Calculated properties

* Pd2ZrMg(1 1 0) surface [Fm-3m], d_slab = 11.4 Å: r2SCAN+D3(BJ)-ATM surface energy 1.62 J/m2
* Zr2IBr5 [Amm2], S substituting for I, 1 in 4: r2SCAN+D3(BJ) substitution energy -0.48 eV